Computed values

## hydrogen-passivated germanium (110) surface outside the reaction site, reaction PH3(g) → PH2* + H* (dissociative adsorption) at two bonded surface atoms (bare Ge and bare Ge), 1.36 nm² simulation cell
transition-state theory on RPBE//r2SCAN+rVV10 results
remark: r2SCAN+rVV10 missed its lab check on barriers
log10(rate/s⁻¹) per free site from the gas at 1 Torr, 300 °C: -4.0
log10(rate/s⁻¹) per free site from the gas at 1 Torr, 400 °C: -3.1
log10(rate/s⁻¹) per free site from the gas at 1 Torr, 500 °C: -2.4

## β-Si₃N₄ (0001) slab with 6.0 surface NH₂ and 6.0 surface NH per square nanometer, etch step (*N)2(*NH)Si(NH2) + H2O(g) → (*N)2Si(NH2)(OH)···*NH2 (H2O adding across the Si-N back bond (to *NH)), in-plane supercell area: 1.50 nm2
transition-state theory on ωB97M-V//r2SCAN+rVV10 with a CCSD(T) cluster correction results
remark: r2SCAN+rVV10 missed its lab check on barriers
log10(rate/s⁻¹) per free site, from the gas at 1 Torr and 25 °C: -26.4
log10(rate/s⁻¹) per free site, from the gas at 1 Torr and 250 °C: -14.3
log10(rate/s⁻¹) per free site, from the gas at 1 Torr and 600 °C: -7.8
log10(k/s⁻¹) from the adsorbed state at 25 °C: -21.8
log10(k/s⁻¹) from the adsorbed state at 250 °C: -7.4
log10(k/s⁻¹) from the adsorbed state at 600 °C: 0.3

## otherwise H-saturated Si(001)(2×1), reaction SiH2Cl2(g) → SiHCl2* + H* (dissociative adsorption) at the two atoms of one dimer (bare Ge and bare Ge), 2.36 nm² simulation cell
transition-state theory on ωB97M-V//r2SCAN+rVV10 results
remark: r2SCAN+rVV10 missed its lab check on barriers
log10(rate/s⁻¹) per free site from the gas at 1 Torr, 400 °C: -0.2
log10(rate/s⁻¹) per free site from the gas at 1 Torr, 600 °C: 0.2
log10(rate/s⁻¹) per free site from the gas at 1 Torr, 800 °C: 0.5
log10(rate/s⁻¹) per free site from the gas at 1 Torr, 1000 °C: 0.7
log10(k/s⁻¹) from the adsorbed state at 400 °C: 7.0
log10(k/s⁻¹) from the adsorbed state at 600 °C: 8.1

## otherwise saturated H/Si(001)-(2×1) surface, reaction GeH3Cl(g) → GeH3* + Cl* (dissociative adsorption) at the two atoms of one dimer (bare Si and bare Si), computational cell spanning 2.36 nm^2
transition-state theory on r2SCAN+rVV10 results
remark: this method missed its lab check on barriers
log10(r/s⁻¹) per free site from the gas at 1 Torr and 400 °C: 4.5
log10(r/s⁻¹) per free site from the gas at 1 Torr and 600 °C: 4.0
log10(r/s⁻¹) per free site from the gas at 1 Torr and 800 °C: 3.7
log10(r/s⁻¹) per free site from the gas at 1 Torr and 1000 °C: 3.5
log10(k/s⁻¹) from the adsorbed state at 400 °C: 11.6
log10(k/s⁻¹) from the adsorbed state at 600 °C: 11.8

## non-crystalline SiO₂ bearing 4.1 surface OH groups per nm², reaction O-H* + SiHCl3 → O-SiCl3* + H2 (first ligand exchange), computational cell spanning 1.45 nm^2
transition-state theory on HSE06-D3(BJ)//r2SCAN+rVV10 with a CCSD(T) cluster correction results
remark: r2SCAN+rVV10 missed its lab check on barriers; one patch of a glass that a learned potential made
log10(r/s⁻¹) per free site from the gas at 1 Torr and 100 °C: -9.6
log10(r/s⁻¹) per free site from the gas at 1 Torr and 200 °C: -7.5
log10(r/s⁻¹) per free site from the gas at 1 Torr and 300 °C: -6.1
log10(r/s⁻¹) per free site from the gas at 1 Torr and 400 °C: -5.1
log10(k/s⁻¹) from the adsorbed state at 100 °C: -7.7
log10(k/s⁻¹) from the adsorbed state at 200 °C: -3.7

## AlN(0001) with 3 OH + 1 H₂O per four top-layer Al atoms, one on each, etch step *Al + *OH + HBr(g) → *Al-Br + H2O(g) (HBr turning OH into H2O), lateral cell size: 1.00 nm²
transition-state theory on r2SCAN+rVV10 results
remark: not checked against measurements; a higher saddle may lie on the way; other bonds change too; the polar slab has an unscreened field; the products lie above the transition state; the saddle covers only a later part of the step; the saddle may be that of another motion; the surface is metastable, as it has a lower form
log10(r/s⁻¹) for barrier crossing per vacant site from the gas at 1 Torr and 600 °C: 3.4
log10 of the first-order rate constant (s⁻¹) for crossing the barrier from the path's starting structure at 25 °C: 5.7
log10 of the first-order rate constant (s⁻¹) for crossing the barrier from the path's starting structure at 250 °C: 8.4
log10 of the first-order rate constant (s⁻¹) for crossing the barrier from the path's starting structure at 600 °C: 9.9

## amorphous Al2O3 with 7.2 F per nm², ligand transfer F* + HCl → Cl* + HF, which hands Cl to a top Al atom (originally bonded to 2 O and 2 F), 1.11 nm² cell
transition-state theory on HSE06-D3(BJ)//r2SCAN+rVV10 results
remark: r2SCAN+rVV10 missed its lab check on barriers; a lower path may exist; one patch of a glass that a learned potential made; the barrier may be largely the molecule's release from another site; the products lie above the transition state; the surface is metastable, as it has a lower form
log10(rate/s⁻¹) per free site, from the gas at 1 Torr and 150 °C: 0.8
log10(rate/s⁻¹) per free site, from the gas at 1 Torr and 250 °C: 1.2
log10(rate/s⁻¹) per free site, from the gas at 1 Torr and 350 °C: 1.4
log10(k/s⁻¹) from the adsorbed state at 150 °C: 4.3
log10(k/s⁻¹) from the adsorbed state at 250 °C: 5.9
log10(k/s⁻¹) from the adsorbed state at 350 °C: 6.9

## alpha-AlF₃ (01-12) slab with one surplus AlF₃ formula unit on the surface, ligand transfer F* + TiCl4 → Cl* + TiFCl3, which hands Cl to the added Al atom (originally bonded to 5 F), in-plane supercell area: 1.92 nm2
transition-state theory on rev-vdW-DF2//r2SCAN+rVV10 results
remark: r2SCAN+rVV10 missed its lab check on barriers; a higher saddle may lie on the way; a lower path may exist; the barrier may be largely the molecule's release from another site
log10(rate/s⁻¹) per free site, from the gas at 1 Torr and 250 °C: -2.2
log10(rate/s⁻¹) per free site, from the gas at 1 Torr and 350 °C: -1.7
log10(k/s⁻¹) from the adsorbed state at 150 °C: -4.4
log10(k/s⁻¹) from the adsorbed state at 250 °C: -1.0
log10(k/s⁻¹) from the adsorbed state at 350 °C: 1.4